Calculated properties

CdLaCsS3 [No. 63] by a learned potential, harmonic, on a structure that the potential relaxed and DFT didn't => lowest Γ-point optical phonon frequency from a machine-learned potential (negative if imaginary) 37 cm-1, highest Γ-point phonon frequency without LO-TO splitting (machine-learning potential) 295 cm-1, minimum phonon frequency over cell-doubling q-points with a machine-learned interatomic potential (negative values denote imaginary frequencies) 16 cm-1, imaginary soft-mode frequency from an ML potential (most negative value, 0 if none) 0 cm-1, maximum phonon frequency (machine-learning potential) 307 cm-1, MLIP-predicted mean phonon wavenumber 155 cm-1
Ni3Se8 [No. 148] by r²SCAN+rVV10 => mass density 6.43 g cm⁻³, signed distance to the hull of all other phases (positive above) 26 meV atom⁻¹, cohesive energy 3.56 eV atom⁻¹, total density of states (TDOS) at EF 0.38 per eV per atom
Mg2Ag6Ga [P-62m] by r²SCAN+rVV10 => cell volume per atom 17.0 A^3/atom
(112) Pt3Fe3V2 surface [No. 47] by r²SCAN => specific surface energy 2.02 J/m²
(130) InBa surface [No. 63] by r²SCAN (remark: perhaps lowered by a distortion) => specific surface energy 0.50 J/m²
Ti4FeSb2 [I4/mcm] by r²SCAN => shear modulus of elasticity 63 GPa, Young's modulus (Y) 155 GPa
Mn4FeGe [Cmmm], (111) surface by r²SCAN => specific surface energy 1.79 J/m²
Ti2SiC [P63/mmc], interstitial O by r²SCAN => single-atom oxygen binding energy in the host 2.93 eV, change in cell volume induced by one extra oxygen atom 5.9 Å³, net cell magnetic moment change ΔM for one added O atom 0.00 Bohr magnetons
Sc2SbSe [No. 62] by r²SCAN => shear modulus of elasticity 47 GPa, Young's modulus (Y) 117 GPa
V12HgSr3O32 [No. 12] by r²SCAN+U => shear modulus of elasticity 19 GPa, Young's modulus (Y) 51 GPa
(211) PtFe7 surface [No. 229] by r²SCAN => specific surface energy 2.50 J/m²
(100) In3Co6Fe surface [No. 11] by r²SCAN => specific surface energy 1.05 J/m²
Be2Zr2Mg [No. 127] by r²SCAN => net magnetic moment μ 0.00 Bohr magnetons per atom
Co6NS8 [No. 8], non-spin-polarized by r²SCAN => formation enthalpy -0.29 eV atom⁻¹
Zr3ZnN [Cmcm], (130) surface by r²SCAN => r²SCAN adsorption energy of H -1.26 eV
Ca4GeN4 [No. 14], P(i) center by r²SCAN, against HSE06's band edges => donor transition level below the conduction band minimum 1.14 eV, acceptor ionization energy 1.46 eV, depth ΔE of the deepest defect level from the closer of Ec and Ev 1.14 eV